DFT results

ωB97M-V/SMD//B3LYP-D4 with 12 explicit outer waters run on [Zr(H₂PO₄)(OH)(H₂O)₆]²⁺ = [Zr(HPO₄)(OH)(H₂O)₄]⁺ + 2 H₂O + H⁺ (aqueous), ligand, in any protonation state: phosphate (remark: this method missed its lab check; the method's mean absolute error on like measurements is 1.6 log units) finished: pKa value at 25 °C = -0.7, standard reaction free energy ΔG° at 25 °C = -3.9 kJ/mol
ωB97M-V/C-PCM//B3LYP-D4 with no outer waters and a literature proton hydration energy run on [Sn(C₆H₄O₂)(H₂O)₂] = [Sn(C₆H₄O₂)(OH)]⁻ + H₂O + H⁺ in water, ligand, in any protonation state: catecholate (remark: the same calculation in ωB97M-V/SMD missed its lab check) finished: pKa value at 25 °C = 4.2
LC-ωPBE-D3(BJ)/SMD//B3LYP-D4 with no outer waters and a literature proton hydration energy run on acid dissociation [TaO(C₆H₄O₂)(OH)₂(H₂O)]⁻ ⇌ [TaO(C₆H₄O₂)(OH)₃]²⁻ + H⁺ in aqueous solution, ligand, in any protonation state: catecholate (remark: the same calculation in ωB97M-V/SMD missed its lab check; the method's mean absolute error on like measurements is 4.1 log units) finished: pKa value at 25 °C = 12.8
PBE0-D3(BJ)/SMD//B3LYP-D4 with no outer waters and a literature proton hydration energy run on aqueous reaction [Zr(C₂H₃O₂)(OH)(H₂O)₅]2+ + H₂O ⇄ [Zr(C₂H₃O₂)(OH)₂(H₂O)₅]+ + H+, ligand, in any protonation state: acetate (remark: the same calculation in ωB97M-V/SMD missed its lab check; the method's mean absolute error on like measurements is 4.1 log units) finished: pKa value at 25 °C = 4.1